formula  symmetry  theory  result
Y3CoGa  C2/m  r²SCAN  formation energy per atom -0.3 eV/atom
K2TlPaTe4  P2/m  HSE  theoretical E_g (direct) 1.47 eV; theoretical energy gap including spin-orbit interaction 0.93 eV; theoretical spin-orbit-corrected direct band-gap energy 1.27 eV
Na2TlIrCl8  P2/m  r2SCAN+rVV10  electron effective mass m* 1.30 mₑ
C12H18BrN4O3Re  P-1  r2SCAN+rVV10 shifted to the HSE06 gap  refractive index at 589 nm at 26° to the c axis 1.76; refractive index n at 16° from [100] (λ = 589 nm) 1.88; real part of the refractive index at 589 nm with the electric field 20° off the b axis 1.88